c-Si, Zn-Si pair (Zn_Si–Siᵢ), total spin moment of 1 μB in the +1 charge state and 0 μB in the 0 charge state by HSE06 hybrid DFT (remark: it has rearranged away from the named sites; such values missed their lab check) → energy released on relaxing charge state +1 from the equilibrium geometry of charge state 0 to its own 0.01 eV, Huang–Rhys factor in charge state +1, starting from the geometry of charge state 0 0.29, effective phonon frequency ħΩ for charge state +1 in the +1/0 configuration coordinate diagram 34 meV, energy released on relaxing charge state 0 from the equilibrium geometry of charge state +1 to its own 0.01 eV, Huang–Rhys factor in charge state 0, starting from the geometry of charge state +1 0.29, effective phonon frequency ħΩ for charge state 0 in the +1/0 configuration coordinate diagram 34 meV
hexagonal La2O3 (space group P-3m1), Si on La's site, net spin 0 μB at charge +1 and 1 μB at charge 0 by HSE06 hybrid DFT (remark: one charge is never the lowest (negative U); depends on the cell's size; from an extrapolated curve; such values missed their lab check) → energy released on relaxing charge state 0 from the equilibrium geometry of charge state +1 to its own 0.89 eV, Huang–Rhys factor in charge state 0, starting from the geometry of charge state +1 29